C2 Co1 Hf1 (P4/nmm, tetragonal) / DFT-PBEsol / energy of formation: -0.42 eV per atom
Ga7AlSe8 (P3m1) / HSE06+D3(BJ) / energy of formation: -0.69 eV per atom
C20H28Br2O4 (P21/c), at 2 GPa / HSEsol / theoretical band gap: 4.82 eV
Au1 Cu1 O1 S1 (R3m, rhombohedral) / DFT-HSE06 / theoretical band gap: 0.00 eV